Calculated properties

PBEsol gives a Si_P center in zinc blende indium monophosphide (charge -1) a Si–In distance to the 4 nearest In neighbors of 2.54 angstrom and a longitudinal force constant Φ_L(Si–In) for the 4 In atoms nearest to Si of 7.2 eV/Å².